DFT results

Formula & Symmetry & Method & ΔH$_{f}$ [eV atom⁻¹] \\
\hline
Br$_{2}$I$_{2}$PdRb$_{2}$ & Pmm2 & r2SCAN+rVV10 & -1.20 \\
Ni$_{2}$P$_{3}$V$_{4}$ & Amm2 & r2SCAN & -0.83 \\
C$_{10}$H$_{13}$NOS & P$\bar{1}$ & r2SCAN+rVV10 & -0.15 \\
double perovskite Cl$_{6}$Cs$_{2}$CuSb & - & r2SCAN+rVV10 & -1.56 \\
BiLa$_{5}$Pd$_{2}$ & I4/mcm & r2SCAN & -0.73 \\
InMg$_{3}$Pt$_{2}$ & Fd$\bar{3}$m & r2SCAN & -0.69 \\
PaRuPt2 & P4/mmm & r2SCAN & -0.93 \\
IO$_{4}$SrTc & C2/m & r2SCAN+rVV10 & -1.94 \\
Cs$_{5}$GeP$_{3}$ & Pnma & r2SCAN+rVV10 & -0.53 \\
MoN$_{8}$Na$_{4}$Pu$_{3}$ & Cm & r2SCAN & -0.84 \\
F$_{8}$FrNp$_{2}$ & C2/m & r2SCAN+U & -3.88 \\
Ti2RhAl3 & P63/mmc & r2SCAN & -0.68 \\
HfYZn$_{2}$ & P4/mmm & r2SCAN & -0.28 \\
Au$_{3}$Ca$_{2}$La & Cmmm & r2SCAN & -0.84 \\
UKO₂S & P4mm & r2SCAN & -2.69 \\
CdIr$_{2}$Se$_{4}$ & Fd$\bar{3}$m & r2SCAN & -0.48 \\
ErNa$_{2}$Te$_{4}$Y & P2/m & r2SCAN+rVV10 & -1.56 \\
AsSbSr$_{2}$Zn & Cmc2$_{1}$ & r2SCAN+rVV10 & -1.08 \\
SrCd2Cl6 & P-31m & r2SCAN+rVV10 & -1.90 \\
TaNb9 & P4/mmm & r2SCAN & 0.00 \\
Mo$_{6}$V$_{5}$Zr & Immm & r2SCAN & -0.04 \\
C$_{15}$H$_{11}$CuN$_{11}$ & P$\bar{1}$ & r2SCAN+rVV10 & 0.13 \\
AgAu$_{4}$Ba$_{2}$Ga$_{3}$ & P$\bar{4}$m2 & r2SCAN & -0.57 \\
Br$_{5}$CGd$_{2}$Y$_{2}$ & C2/m & r2SCAN+rVV10 & -1.67 \\
As$_{2}$Cs$_{5}$Pt & P6$_{3}$/mmc & r2SCAN+rVV10 & -0.51 \\
CeNa$_{3}$Se$_{8}$U$_{3}$ & R$\bar{3}$m & r2SCAN+rVV10 & -1.64 \\
IrYZn & P$\bar{6}$2m & r2SCAN & -0.73 \\
AgAsCl$_{6}$Rb$_{2}$ & Fm$\bar{3}$m & r2SCAN+rVV10 & -1.45 \\
La$_{2}$MgRh$_{4}$Si$_{3}$ & P$\bar{4}$m2 & r2SCAN & -0.99 \\
C8H2Cu2O6 & R-3 & r2SCAN+rVV10 & -0.52 \\
Cu$_{5}$YZn$_{7}$ & Imm2 & r2SCAN & -0.21 \\
CuGeO3 & Pbam & r2SCAN & -1.37 \\